First-principles data

Calculations on MnTi₃Se₆ (R3̄, #148) with DFT-r2SCAN yield a Mn 3d PDOS at EF (states/eV/Mn atom) of 0.17, a Ti 3d PDOS at EF (states/eV/Ti atom) of 1.22 and a Se 4p PDOS at EF (states/eV/Se atom) of 0.074.